DFT results

| formula | space group | method | formation energy [eV per atom] |
|---|---|---|---|
| CsFeP2S7 | No. 5 | r2SCAN+rVV10 | -0.60 |
| Na3Ag3CoCl8 | R-3m | r2SCAN+U | -1.29 |
| RbK5Bi2 | No. 156 | r2SCAN+rVV10 | -0.50 |
| NH4AlCl4 | I41/a | r2SCAN+rVV10 | -1.20 |